DFT results

NaHg (Pm-3m, cubic) was studied in r2SCAN+rVV10, where its net magnetic moment equals 0.0 μB per atom.

tolovkite (IrSbS) (P213, cubic) was studied in r2SCAN+D4, where its bulk modulus equals 156 GPa.

Within DFT-r2SCAN, Ba8CuZnGa2N8 (Pmmm) is found to have a field gradient Vzz at Ga of -24.25 10²¹ V/m², an asymmetry η of the gradient at Ga of 0.23, a quadrupole resonance frequency of ⁶⁹Ga of 50.56 MHz and a quadrupole coupling of ⁶⁹Ga of 100.26 MHz.

Within DFT-r2SCAN, CuAl4BSe8 (F-43m, cubic) is found to have a bulk modulus of 77 GPa.

Within DFT-r2SCAN, Li2Zn2InGaP4 (Pmm2, orthorhombic) is found to have a bulk modulus of 72 GPa.

Within r2SCAN+rVV10, Ba8PtTe5 (R-3m, rhombohedral) is found to have a net magnetic moment of 0.0 μB per atom.

Within Eliashberg theory (on r2SCAN's linear response, with PBEsol's spin-orbit correction), ScHfN2 (P4/nmm, tetragonal) (spin-orbit: if heavy) is found to have a superconducting temperature by isotropic Eliashberg theory of 1.7 K, a superconducting temperature by anisotropic Eliashberg theory in r2SCAN, with any correction for spin-orbit coupling of 2.5 K, an electron-phonon coupling λ of 0.47, a logarithmic mean energy of the phonons that couple in r2SCAN, with any correction for spin-orbit coupling of 33.7 meV, a Sommerfeld coefficient γ in r2SCAN, with any correction for spin-orbit coupling of 2.88 mJ/(mol K²) and a London penetration depth without defects in r2SCAN, with any correction for spin-orbit coupling of 37 nm.

Within Boltzmann equation in PET-MAD, on a structure that the potential relaxed and DFT didn't, ZnIn3SnP5 (P1, triclinic) (temperature: 300) is found to have a mean lattice thermal conductivity at 300 K by the Boltzmann equation in a learned potential of 34.09 W/(m K), a lattice thermal conductivity in its best direction at 300 K by the Boltzmann equation in a learned potential of 34.85 W/(m K), a lattice thermal conductivity in its worst direction at 300 K by the Boltzmann equation in a learned potential of 33.35 W/(m K), a ratio of the best direction's lattice thermal conductivity to the worst's at 300 K by the Boltzmann equation in a learned potential of 1.04, a mean lattice thermal conductivity with one isotope of each element at 300 K by the Boltzmann equation in a learned potential of 35.64 W/(m K) and a mean width of the phonons, as a share of their frequency, at 300 K by the Boltzmann equation in a learned potential of 0.35 %.

Within DFT-HSE06, TlIn3S3 (Pnnm, orthorhombic) is found to have a calculated band gap of 1.4 eV.

Within derived from HSE06, and from the Bethe-Salpeter equation (on r2SCAN's bands, from G0W0's gap), with any spin-orbit correction, Li3TlF6 (R3, rhombohedral) (gap: G0W0) is found to have a photon energy of the first bright exciton, with its try's spin-orbit shift of 5.54 eV.

Nb9Bi (P4/nmm, tetragonal) was studied in DFT-r2SCAN, where its net magnetic moment equals 0.0 μB per atom.

Within DFT-r2SCAN, a (10-10) slab of BaRh3Ge2 (P6/mmm, hexagonal) is found to have a surface energy of 1.4 J/m².